Calculated properties

r2SCAN ΔSCF run on amorphous Ga-Zn oxide (Ga:Zn = 1:5), nearest metal to an H on metal at an O vacancy holding one H (charge +1) (remark: not checked against measurements; a learned potential made the glass; some sites include a lasting rearrangement of the glass) finished: site-to-site variation (1σ) in the Ga 2p core-level shift across the 10 sites where the atom in question is Ga = 0.33 eV, site-to-site variation (1σ) in the Zn 2p core-level shift across the 12 sites where the atom in question is Zn = 0.26 eV
optB88-vdW//rev-vdW-DF2 run on reaction Ru(dmbd)(CO)* → Ru(dmbd)* + CO* on Al/Ru-terminated RuAl(110), dmbd: 2,3-dimethylbutadiene (remark: this method puts whole depositions too far uphill) finished: ΔrE for separately adsorbed species = -0.24 eV
r2SCAN run on amorphous In-Ga-O with In:Ga = 2:1, H atom (neighbours In at 1.89 Å (which has 5 O), In at 2.29 Å (5 O); nearest O at 2.45 and 2.60 Å) at interstitial H (charge -1; as H on metal; nearest metals In at 1.9 Å, In at 2.3 Å, Ga at 3.0 Å, Ga at 3.1 Å and In at 3.2 Å) (remark: such values missed their lab check, which had only other elements; a learned potential made the glass; usually not the lowest form at this charge) finished: ²H quadrupole coupling constant C_Q = 0.044 MHz, asymmetry ηQ of the quadrupole coupling tensor = 0.11
r2SCAN ΔSCF on r2SCAN+rVV10 geometries run on bare Cu(111), C atom (bonded to 3 H and C; one of 6 alike) of intact adsorbed SiH2(NHtBu)2, coverage 0.67 per nm² (remark: its lab check passed, but had no case like this; the hole is probably overscreened in this small cell; a charge-transfer final state, so the main line may lie higher) finished: binding energy of the C 1s photoemission line (zero at the Fermi level, calibrated using one measured line) = 285.42 eV
PBEsol on HSE06 geometries run on bixbyite Y₂O₃, Al(Y)-Hf(Y) pair, charge 0, spin 1/2, on the Y site with 6 O at a mean 2.28 Å and the Y site with 6 O at a mean 2.28 Å, about C1 symmetry, nucleus: Hf with 6 O at 2.00 to 2.20 Å, part of the defect, 5.19 Å from the atom with the most spin (remark: hardly checked against measurements for such a metal; the isotropic part lacks core polarization) finished: Hf-177 isotropic HFCC = 21.4 MHz, dipolar ¹⁷⁷Hf hyperfine coupling constant T (A∥ = a_iso + 2T) = 0.14 MHz
r2SCAN+rVV10 run on C2/m β-Ga₂O₃ as a free-standing (100) film of 6 cation layers, indexed on a 12.2 × 3.0 × 5.8 Å cell, 2×1 cell, bare, doped with 2 N for O and 1 O vacancy per 35 Å² cell, dopants in the outermost cation layer (remark: not checked against measurements) finished: average cation coordination of N = 3, mean nitrogen bond length ⟨d⟩ = 1.870 Å, average Bader charge on the nitrogen atoms = -1.50 e, closest N-to-O-vacancy distance = 2.19 Å, nearest-neighbor N–N distance = 3.67 Å, shortest distance from O vacancy to N = 3.05 Å
r2SCAN run on zinc-blende GaAs (F4̄3m), Be(Ga)-Si(Ga) pair, defect charge of 0 (remark: such values missed their lab check, which had only other elements; one k-point can split like atoms by about 0.3 eV) finished: Ga 2p ΔBE (initial state, defective minus perfect crystal, 4-atom average at 3.4 Å from the defect center) = 0.04 eV, Ga 2p ΔBE (initial state, defective minus perfect crystal, 2-atom average at 5.2 Å from the defect center) = -0.10 eV, initial-state chemical shift of the gallium 2p binding energy for one atom 5.3 Å from the centre of the defect, referenced to the perfect lattice = 0.14 eV, initial-state chemical shift of the gallium 2p binding energy for one atom 5.9 Å from the centre of the defect, referenced to the perfect lattice = -0.07 eV, initial-state chemical shift of the gallium 2p binding energy for one atom 6.0 Å from the centre of the defect, referenced to the perfect lattice = 0.16 eV
harmonic transition-state theory on r2SCAN+rVV10//rev-vdW-DF2 run on reaction NiCp(NO)* → Ni(NO)* + (Cp)* on Ni-terminated δ-Ni2Si(100) (axes b < a < c) precovered with 22.9 Ni per nm², surface cell area 1.05 nm² (remark: the same calculation in rev-vdW-DF2 missed its lab check on clean surfaces' barriers; may include the slab's own magnetism; the saddle has no imaginary mode on a rigid slab; may be too fast, as any rise to the separated fragments isn't counted) finished: log₁₀ of the forward rate constant kf (s⁻¹) at 200 °C = 10.2, log₁₀ of the forward rate constant kf (s⁻¹) at 300 °C = 10.7, log₁₀ of the forward rate constant kf (s⁻¹) at 400 °C = 11.0